First-principles data

According to RPBE ΔSCF on r2SCAN+rVV10 geometries, a surface Ru atom (bonded to 6 Al and 4 Ru, and to C and Al of the adsorbate; 0.1 Å above the adsorbate-free surface's top heavy atom) beside reacted AlMe2(OiPr) (split into C4H10AlO (on Al and Ru) and CH3 (on Ru)) on bare RuAl(110) surface (coverage 1.00 per nm²) (remark: its lab check passed, but had no case like this; other products may be lower) has a Ru 3d5/2 binding energy shift relative to the substrate peak of 0.20 eV.